Computed values

intermetallic Pt2NiAl3 (R3m, rhombohedral) (+0.5% isotropic strain within the (11-20) plane) was studied in SevenNet-l3i5 (machine-learned potential), where its volume equals 17.0 Å³/atom.

Within BEEF-vdW, SrPt2Cd3 (P6/mmm) is found to have a volume of 23.4 Å³/atom.

the niobium boride NbB2 (R-3m, rhombohedral) was studied in r2SCAN+rVV10, where its volume equals 10.5 Å³/atom.

intermetallic RuCuTi2 (Fm-3m, cubic) was studied in r²SCAN, where its volume equals 14.4 Å³/atom.

InAlSe3 (C2/m) (at 3 GPa) was studied in r2SCAN+D3(BJ), where its volume equals 24.4 Å³/atom.

Within GGA-PBEsol, K3AuSeS (R3c, rhombohedral) is found to have a volume of 32.5 Å³/atom.

Within mBEEF, HgSbAs (P3m1, trigonal) is found to have a volume of 25.8 Å³/atom.

Within r²SCAN, Al3BN2P2 (P-4m2, tetragonal) (+0.8% isotropic strain within the (001) plane) is found to have a volume of 13.0 Å³/atom.